First-principles data

1. rhombohedral NaZn4Sb3 (R-3m, No. 166): r²SCAN+rVV10 net magnetic moment μ 0.00 μB per atom
2. Cs2LiCr3F10 (P-1): r²SCAN+U mass density 4.09 g/cc